Computed values

compound  symmetry  case  functional  remark  Bader charge of one Hf atom 2.1 Å from the defect center (lower value of the 2 types at that distance) [e]  net Bader charge of one hafnium atom located 2.1 Å from the center of the defect, for the higher-valued of 2 kinds of site there [e]  Bader charge of one Hf atom 2.2 Å from the defect center (lower value of the 2 types at that distance) [e]  net Bader charge of one hafnium atom located 2.2 Å from the center of the defect, for the higher-valued of 2 kinds of site there [e]  Bader charge of one O atom 2.5 Å from the defect center (lower value of the 2 types at that distance) [e]  net Bader charge of one oxygen atom located 2.5 Å from the center of the defect, for the higher-valued of 2 kinds of site there [e]
monoclinic hafnium oxide  No. 14  oxygen vacancy, q = 0, 4-fold coordinated O site, host O–Hf bond lengths 2.14–2.25 Å  r2SCAN  the vacancy's electrons may be shared out unevenly  2.03  2.38  2.43  2.49  -1.37  -1.31